r2SCAN predicts that Cd on Ga's site next to interstitial H in zinc-blende GaP [F-43m] (charge 0) has a Bader charge of P (one atom 2.4 Å from the defect's centre) of -0.06 e, a Bader charge of P (mean over 3 atoms 2.7 Å from the defect's centre) of -0.81 e, a Bader charge of Ga (mean over 3 atoms 3.7 Å from the defect's centre) of 0.80 e, a Bader charge of Ga (mean over 5 atoms 3.9 Å from the defect's centre) of 0.80 e and a Bader charge of Ga (mean over 3 atoms 4.2 Å from the defect's centre) of 0.79 e.
r2SCAN gives P trapped at a vacancy of Ti in TiAlN2 [I41/amd] (P next to 3 N, one Al atom moved from its own site to a site of Ti) a Bader charge of P of 1.98 e and a Bader volume of P of 7.6 Å³.